Calculations on substitutional S on a Cu site at the metastable Al-terminated θ-CuAl2(001)/Ta-terminated WC-type TaN(0001) coincidence interface (solute coverage 1 atom per 1.08 nm², 3:15 coincidence cell, 15° rotation, TaN strained 0.1% and -3.7%) with RPBE (remark: not checked against measurements; an idealized interface, with no sites tried inside the TaN; the clean interface may be only metastable) yield a segregation energy from its most stable form, off the lattice sites beside an empty Cu site, in bulk CuAl2 (negative if bound) (most stable site) of -1.48 eV. With RPBE on r2SCAN geometries, we obtain for Ti diffusion via vacancies in cubic IrAl (No. 221) (occupying the Al lattice site, associated with a missing Al atom) (remark: the same calculation in r2SCAN missed its lab check) an E_a for diffusion at constant c_v of 3.10 eV. Calculations on an ordered monolayer of the carboxylic acid C19H38O2 (R-COOH → RCOO* + ½ H2, R = octadecyl) on bare Co(0001) (4.76 molecules per nm², 1 per cell) with optB88-vdW on rev-vdW-DF2 geometries (remark: not checked against measurements; noisy by about 0.05 eV) yield a φ (uncoated substrate) of 5.25 eV. Calculations on an As atom (bonded to 3 H, and to W of the surface) of intact adsorbed AsH3 on clean W(110) (surface coverage 0.88 nm⁻²) with PBEsol ΔSCF on r2SCAN+rVV10 geometries (remark: its lab check passed, but had no case like this; its calibration, in a metal, may not carry over; at best metastable, as a reacted form is lower) yield an As 3d5/2 core-level binding energy relative to E_F (calibrated against one experimental peak) of 42.36 eV. Calculations on the reaction N-H* + AlHMe2 → N-AlMe2* + H2 (first ligand exchange) on β-phase Si3N4(0001) at coverages of 6.0 NH2 nm⁻² and 6.0 NH nm⁻² (lateral cell size 1.50 nm²) with transition-state theory on HSE06-D3(BJ)//r2SCAN+rVV10 with a CCSD(T) cluster correction (remark: r2SCAN+rVV10 missed its lab check on barriers) yield a log10 of the gas-surface reaction rate per available site (s⁻¹) at a reactant partial pressure of 1 Torr and 400 °C of 1.9, a log10 of the first-order rate constant in s⁻¹ for barrier crossing from the adsorbed state at 100 °C of -3.9, a log10 of the first-order rate constant in s⁻¹ for barrier crossing from the adsorbed state at 200 °C of -0.4, a log10 of the first-order rate constant in s⁻¹ for barrier crossing from the adsorbed state at 300 °C of 1.9 and a log10 of the first-order rate constant in s⁻¹ for barrier crossing from the adsorbed state at 400 °C of 3.6. With LAK on r2SCAN geometries, we obtain for an O atom (bonded to 4 In; 2.92 Å from the defect) at an O vacancy (charge 0; the missing O was bonded to 3 In and 1 Zn; nearest metals In at 2.1 Å, Zn at 2.1 Å, In at 2.1 Å, In at 2.4 Å and In at 3.8 Å) in amorphous In-Zn oxide (In:Zn = 5:1) (remark: such values missed their lab check; a learned potential made the glass; it may ionize in a larger cell) a C_Q(¹⁷O) of -1.95 MHz. With r2SCAN on HSE06 geometries, we obtain for Ca_{Ga}-Fe_{Ga} in wurtzite gallium nitride (No. 186) (charge 0, spin 2, about Cs symmetry, nucleus: Ga with 4 N at 1.94 to 1.96 Å, 3.21 Å from the atom with the most spin, mean of 2 alike) a ⁶⁹Ga quadrupolar coupling constant C_Q of 7.63 MHz and a spin density integrated over the atom's Voronoi cell of 0.013 electrons. Calculations on the reaction SnCl4(g) → SnCl3* + Cl* (dissociative adsorption; SnCl3 goes to the Sn atom and Cl to the Ge atom) at neighbouring atoms of two dimers in one row (bare Ge and bare Sn) on 2×1-reconstructed Ge(001), otherwise H-terminated (lateral cell area of 2.56 nm²) with r2SCAN+rVV10 yield a d_Sn-Sn (new bond, final state) of 2.82 Å and a length of the newly formed Cl-Ge bond in the product of 2.19 Å. Calculations on ZnTe (space group F-43m) doped with 2.8×10²⁰ cm⁻³ Cl occupying 1.56% of the Te sublattice (periodic impurity array (q = 0), undoped r2SCAN+rVV10 latt. params., w/o SOC) with DFT-r2SCAN (remark: the same calculation in HSE06 missed its lab check; the sampled k-points may miss some valleys) yield a shift of the absorption edge to higher energy in the dopant-free host with the same number of extra electrons in jellium of 0.530 eV, an optical effective mass of the undoped host with the same number of electrons added in a jellium background of 0.231 m_0 and an unscreened plasma energy ħω_p of the undoped host at the same electron density in jellium of 1.29 eV. With HSE06 on r2SCAN+rVV10 geometries, we obtain for antipolar orthorhombic (Pbca) ZrO2 with Al on 12.5% of the cation sites and compensating vacancies on 3.12% of the O sites, with the dopants filling adjacent cation planes in turn, normal to the polar phase's c axis (stress-free, Zr28Al4O62 cell) (remark: not checked against measurements; the polar phase is strongly distorted) a total energy relative to the ferroelectric orthorhombic phase (Pca21) of 35.8 meV per formula unit. Calculations on CoCl2* → CoCl* + Cl* on Co-precovered Co/Si-terminated CoSi(100) (20.5 Co/nm²) (lateral cell area: 1.17 nm²) with RPBE//rev-vdW-DF2 (remark: this method puts whole depositions too far uphill; it may split as it lands) yield a ΔE_rxn (species adsorbed separately) of -0.14 eV. Calculations on RhCl(PF3)2* dissociation to Rh(PF3)2* + Cl* on Si/Rh(211) with 4.5 Si atoms/nm² (lateral cell area: 1.78 nm²) with rev-vdW-DF2 (remark: this method missed its lab check on clean surfaces' barriers; a bond is so stretched that an adsorbate may be little more than its pieces; it may split as it lands; the barrier may be far too high, as the path may not begin at the reactant's lowest pose; the barrier may be far too high, as the top wasn't joined to the reactant; no saddle, as the path falls straight to the products) yield a barrier along the proposed path, relative to the adsorbed reactant of 0.28 eV. With PBEsol on HSE06 geometries, we obtain for Y_{La}-V_{O} in A-lanthanum oxide (charge +1, spin 1/2, on the O site with 6 La at a mean 2.73 Å, about Cs symmetry, nucleus: La with 7 O at 2.35 to 2.78 Å, 6.14 Å from the atom with the most spin, mean of 2 alike) a spin density integrated over the atom's Voronoi cell of 0.002 electrons. With DFT-r2SCAN, we obtain for Ir_{Zn} in zinc-blende ZnS a QTAIM charge of the Ir atom with the defect in the +2 charge state of 0.62 e, a QTAIM charge of the Ir atom with the defect in the 0 charge state of 0.46 e, a QTAIM charge of the Ir atom with the defect in the -1 charge state of 0.20 e and a QTAIM charge of the Ir atom with the defect in the -2 charge state of -0.04 e. Calculations on Sb_1 on Ir(111) with r2SCAN+rVV10 yield a shortest interatomic distance to Ir at the equilibrium adsorption site (lowest in energy) of 2.61 Å, an adatom z coordinate at its ground-state site, with the clean surface's topmost atom at z = 0 of 2.12 Å, a net atomic charge from Bader analysis at the most stable site of 0.59 e, an absolute Hirshfeld spin moment of the adatom at its most stable site of 0.00 μ_B and a relative energy of the hcp site with respect to the fcc site of 0.018 eV. With r2SCAN+rVV10, we obtain for an isolated Ag adatom on strained Cu(111) (in-plane ε_xx = ε_yy = −3%) a shortest interatomic distance to Cu at the equilibrium adsorption site (lowest in energy) of 2.54 Å, an adatom z coordinate at its ground-state site, with the clean surface's topmost atom at z = 0 of 2.06 Å, a net atomic charge from Bader analysis at the most stable site of 0.07 e, an absolute Hirshfeld spin moment of the adatom at its most stable site of 0.00 μ_B and a relative energy of the hcp site with respect to the fcc site of 0.006 eV. With r2SCAN+rVV10, we obtain for a single Mn adatom on Ag(111) under 1.5% of biaxial compression (remark: this method missed its lab check on metal adatoms) an adatom binding energy relative to the free atom (negative = bound) of -1.957 eV. Calculations on La,W-codoped polar orthorhombic Hf0.5Zr0.5O2 (Pca2₁) with 6.25% La and 3.12% W on the cation sites (fully relaxed, one Zr15Hf14La2WO64 special quasirandom structure (SQS), single-domain, x_1 along the long axis and x_3 along P, with P referenced to fluorite) with DFT-PBEsol (remark: not checked against measurements) yield a stiffness coefficient C11 of 326 GPa, a stiffness coefficient C22 of 365 GPa, a stiffness coefficient C33 of 353 GPa, a stiffness coefficient C23 of 126 GPa, a stiffness coefficient C13 of 106 GPa and a stiffness coefficient C12 of 133 GPa. Calculations on the gas-phase abstraction Cu(P(CH3)3)Cp + H → Cu(P(CH2)(CH3)2)Cp + H2 with ωB97M-V//ωB97X-D3(BJ) (remark: this method missed its lab check on activation energies) yield an enthalpy of activation at 298 K (doublet pathway, from separated reactants) of 35.9 kJ/mol. With DFT-HSE06, we obtain for Ti_{Hf}-Zr_{Hf} in orthorhombic HfO2 (hafnium oxide) (No. 29) (charge -1, spin 1/2, about C1 symmetry, nucleus: Hf with 7 O at 2.05 to 2.29 Å, 3.37 Å from the atom with the most spin) (remark: hardly checked against measurements for such a metal; the electron may be partly the host's own; the isotropic part lacks core polarization) a ¹⁷⁷Hf principal hyperfine coupling constant (smallest in magnitude) of 6.82 MHz, an intermediate-magnitude principal value of the ¹⁷⁷Hf hyperfine tensor of 7.28 MHz and a ¹⁷⁷Hf principal hyperfine coupling constant (largest in magnitude) of 7.59 MHz. With HSE06 on r2SCAN geometries, we obtain for an O atom (bonded to 1 In, 1 Ga and 1 Zn; 2.72 Å from the defect) at an O vacancy with one H 3.0 Å away (charge -1; as H on metal; the missing O was bonded to 1 In and 2 Zn; the metals nearest to the vacant site are In at 1.5 Å, Zn at 1.7 Å, Zn at 2.6 Å, Ga at 3.1 Å and Zn at 3.1 Å) in amorphous indium gallium zinc oxide with an atomic ratio of In:Ga:Zn = 1:1:4 (remark: such values missed their lab check; a learned potential made the glass; metals trap two of the electrons, and in HSE06 such forms are almost never as stable as charge +1; the sign means little, as η is near 1) a C_Q(¹⁷O) of 5.08 MHz. With DFT-HSE06, we obtain for C on O's site with added H near the interface of amorphous SiO2 on β-Ga2O3(-201) (depth 3.2 Å in β-Ga2O3 (from interface 1)) (remark: one site in one model) a net spin moment, q = +3 of 0.00 μ_B. With PBEsol on r2SCAN geometries, we obtain for Cd hopping between interstitial positions in hexagonal TaSi2 (tantalum disilicide) (No. 180) (remark: not checked against measurements) an energy barrier for migration parallel to [001] of 1.15 eV, a migration energy for three-dimensional diffusion of 1.15 eV and a solution energy at the highest saddle point, relative to bulk Cd of 7.28 eV. Calculations on the sixth transition state in the aqueous cleavage of the Si-N bond of SiF3-NHSiF3 (a cluster model of silicon nitride) by HF2⁻ (3 further explicit waters, etchant at 1 mol/L, associative path; at this point: Si-N breaks) with B3LYP-D4/C-PCM yield a Si–N distance to the leaving group of 2.800 Å and an abs(ν_imag) of 43 1/cm.